How well do first-principles methods describe A7 P (R-3m)?

Bulk modulus
- calculated, r2SCAN+rVV10: 67.8 GPa
- calculated, PET-OMAD-S (machine-learned potential): 70.86 GPa
- calculated, DFT (LDA): 59.66 GPa
- calculated, DFT-PBEsol: 67.6 GPa
- calculated, r2SCAN+D4: 67 GPa
- experiment: 46 GPa (rhombohedral, powder, high-pressure phase, extrapolated to zero pressure, diamond anvil XRD)